We ran DFT-PBEsol on the solute Bi on the (110) surface of Mo (space group Im-3m) (unreconstructed, with the step along [1-11], on the vicinal (5 4 -1) surface with terraces 11.5 Å wide, one Bi per 8.1 Å of step, with Bi in place of a step-edge Mo atom) and found that its vertical position with respect to the bulk-terminated step edge (positive upward) is 0.41 Å, its in-plane offset Δx from the unrelaxed step edge in the step-down direction is 0.19 Å and its shortest bismuth-molybdenum distance is 2.82 Å. When the solute Ga on the (111) surface of Cu (space group Fm-3m) (unreconstructed, with the B step (close-packed, with a triangular microfacet), on the vicinal (332) surface with terraces 11.7 Å wide, one Ga per 7.6 Å of step, with Ga attached to the step as an adatom) is calculated with DFT-PBEsol, the vertical position with respect to the bulk-terminated step edge (positive upward) is -0.11 Å, the in-plane offset Δx from the unrelaxed step edge in the step-down direction is 2.09 Å and the shortest gallium-copper distance is 2.46 Å.